| compound | system | functional | remark | singlet energy relative to the triplet (without ZPE) [eV] |
|---|---|---|---|---|
| gaseous Sb(NH2) | name: amidoantimony | r²SCAN-D4//ωB97X-D3(BJ) | the singlet is spin-contaminated, so the true gap may differ much; a ground state's spin is unsure | 0.19 |
| gaseous IrOCl4⁻ | triplet, anion of: tetrachlorooxoiridium | PBE0-D3(BJ)//ωB97X-D3(BJ) | the singlet is spin-contaminated, so the true gap is probably about twice this | 0.28 |
| gaseous Sn(SiH3)⁻ | triplet, anion of: (silyl)tin | ωB97M-V//ωB97X-D3(BJ) | the singlet is spin-contaminated, so the true gap is probably about twice this | 0.18 |
| gaseous WCl5⁻ | triplet, anion of: tungsten pentachloride | r²SCAN-D4//ωB97X-D3(BJ) | the singlet is spin-contaminated, so the true gap is probably about twice this | 0.33 |
| gaseous TaMeCl2 | name: dichloro(methyl)tantalum | B2GP-PLYP-D3(BJ)//ωB97X-D3(BJ) | the singlet is spin-contaminated, so the true gap may differ much; a ground state's spin is unsure | 0.03 |
| gaseous Mo(cod) | name: (1,5-cyclooctadiene)molybdenum | PBE0-D3(BJ)//ωB97X-D3(BJ) | the singlet is spin-contaminated, so the true gap is probably about twice this | 0.31 |
| gaseous AsS⁻ | triplet, anion of: arsenic monosulfide | ωB97M-V//ωB97X-D3(BJ) | the singlet is spin-contaminated, so the true gap is probably about twice this | 0.22 |
| gaseous NiCl2(AsH3) | name: (arsine)dichloronickel | ωB97M-V//ωB97X-D3(BJ) | the singlet is spin-contaminated, so the true gap may differ much | 0.43 |
| gaseous Cu(OH)(dmap)⁺ | triplet, cation of: (1-dimethylamino-2-propoxo)(hydroxo)copper | PBE0-D3(BJ)//ωB97X-D3(BJ) | the singlet is spin-contaminated, so the true gap is probably about twice this; a ground state's spin is unsure; the ion is at best metastable | 0.06 |
| gaseous Ir(OMe) | name: methoxoiridium | PBE0-D3(BJ)//ωB97X-D3(BJ) | the singlet is spin-contaminated, so the true gap is probably about twice this | 0.24 |
| gaseous Sb(OMe) | name: methoxoantimony | B2GP-PLYP-D3(BJ)//ωB97X-D3(BJ) | the singlet is spin-contaminated, so the true gap is probably about twice this | 0.28 |
| gaseous Si(NH2)⁻ | triplet, anion of: amidosilicon | B2GP-PLYP-D3(BJ)//ωB97X-D3(BJ) | the singlet is spin-contaminated, so the true gap may differ much; a ground state's spin is unsure; the ion is at best metastable | 0.08 |
| gaseous RuS2 | name: ruthenium disulfide | PBE0-D3(BJ)//ωB97X-D3(BJ) | the singlet is spin-contaminated, so the true gap is probably about twice this; a ground state's spin is unsure | 0.15 |
| gaseous Pt(OH)⁺ | triplet, cation of: hydroxoplatinum | r²SCAN-D4//ωB97X-D3(BJ) | the singlet is spin-contaminated, so the true gap is probably about twice this | 0.08 |
| gaseous Zr(OH)2 | name: dihydroxozirconium | PBE0-D3(BJ)//ωB97X-D3(BJ) | the singlet is spin-contaminated, so the true gap may differ much; a ground state's spin is unsure | 0.07 |
| gaseous SiPh⁻ | triplet, anion of: phenylsilicon | PBE0-D3(BJ)//ωB97X-D3(BJ) | the singlet is spin-contaminated, so the true gap is probably about twice this | 0.19 |
| gaseous TiF(NH3)⁻ | triplet, anion of: amminefluorotitanium | B2GP-PLYP-D3(BJ)//ωB97X-D3(BJ) | the singlet is spin-contaminated, so the true gap is probably about twice this; spin-contaminated | 0.38 |
| gaseous CoMe(CO)2 | name: dicarbonyl(methyl)cobalt | B2GP-PLYP-D3(BJ)//ωB97X-D3(BJ) | the singlet is spin-contaminated, so the true gap may differ much | 0.27 |
| gaseous TiH⁻ | triplet, anion of: titanium monohydride | ωB97M-V//ωB97X-D3(BJ) | the singlet is spin-contaminated, so the true gap is probably about twice this | 0.43 |
| gaseous RuH(PF3)⁻ | triplet, anion of: hydrido(trifluorophosphine)ruthenium | r²SCAN-D4//ωB97X-D3(BJ) | the singlet is spin-contaminated, so the true gap is probably about twice this; an electronic state is unsure | 0.35 |
| gaseous MoCl4(OMe)⁻ | triplet, anion of: tetrachloro(methoxo)molybdenum | B2GP-PLYP-D3(BJ)//ωB97X-D3(BJ) | the singlet is spin-contaminated, so the true gap is probably about twice this | 0.37 |
| gaseous PdCp⁺ | triplet, cation of: (cyclopentadienyl)palladium | PBE0-D3(BJ)//ωB97X-D3(BJ) | the singlet is spin-contaminated, so the true gap is probably about twice this | 0.18 |
| gaseous MoO(OEt)⁻ | triplet, anion of: ethoxooxomolybdenum | PBE0-D3(BJ)//ωB97X-D3(BJ) | the singlet is spin-contaminated, so the true gap is probably about twice this | 0.28 |
| gaseous Ti(OtBu)⁻ | triplet, anion of: (tert-butoxo)titanium | ωB97M-V//ωB97X-D3(BJ) | the singlet is spin-contaminated, so the true gap is probably about twice this | 0.40 |